Calculated properties

We ran GGA-PBEsol on Al6Co2RhRu3(1 0 0) (P2/m, No. 10) (18.6-Å-thick slab) and found that its surface energy is 2.56 J/m^2.